RhFeYbGe2 [I-4m2] was studied in r2SCAN, where its Vzz at the Fe nucleus equals -2.49 ×10²¹ V/m², its asymmetry parameter η of the Fe EFG tensor equals 0.00, its Vzz at the Rh nucleus equals 0.96 ×10²¹ V/m², its asymmetry parameter η of the Rh EFG tensor equals 0.78, its Vzz at the Ge nucleus equals 5.70 ×10²¹ V/m² and its asymmetry parameter η of the Ge EFG tensor equals 0.80.